Compound	Space group	System	experimental value	Method	Remark	Result
ordered Cd0.8Hg0.2Te	R3m	-	-	Stillinger-Weber (force field)	-	elastic tensor component C44 16.98 GPa; polycrystalline Poisson's ratio ν (Hill average) 0.308; polycrystalline P-wave velocity 3.272 km/s; transverse sound velocity v_t of the polycrystalline aggregate 1.724 km/s; θ_D from elastic constants 177.2 K
Cs2Li4AsSb	Pmm2	-	-	TASK	doubtful	hole effective mass m_h* harmonically averaged over directions 0.519 m_0
aluminum antimonide	F-43m	-1.5% biaxial strain in the (110) plane	unstrained AlSb (F-43m): band gap = 1.63 eV (300 K, bulk)	PBEsol	-	calculated bandgap 0.9 eV
Zr2MoPd	Fm-3m	-	-	PET-OMat-S (machine-learned potential)	-	G_Hill 55.74 GPa; isotropic Young's modulus in the Voigt–Reuss–Hill (VRH) scheme 148.5 GPa; elastic tensor component C11 224.6 GPa; elastic tensor component C12 108.9 GPa; elastic tensor component C44 54.36 GPa; polycrystalline Poisson's ratio ν (Hill average) 0.332
Zn2PbSrO2S2	P3m1	-	-	rVV10	-	min. optical phonon freq. at Γ (imag. as negative) 42.59 cm⁻¹
TaZr	P4/nmm	-	-	PET-OMAD-S (machine-learned potential)	without LO-TO splitting	maximum zone-center phonon frequency (no LO-TO splitting) 164 cm⁻¹
α-SnS	Pnma	+1.5% biaxial strain in the (001) plane	unstrained SnS (orthorhombic, Pnma): smallest direct gap = 1.3 eV	HISS	-	calculated E_g^dir 2.058 eV; strain energy E_s 1.411 meV per atom; mean biaxial stress (tension positive) 0.582 GPa
Mo4SiGe	I422	-	-	r2SCAN	-	average volume per atom 15 Å3/atom